Ge substituting for Al at the Σ3 (112)[1-10] symmetric tilt grain boundary in CsCl-type RhAl, one solute atom per 0.87 nm²; GGA-PBEsol (remark: not checked against measurements); segregation energy at the most stable site, relative to a substitutional site in bulk RhAl (negative = favorable segregation): -0.51 eV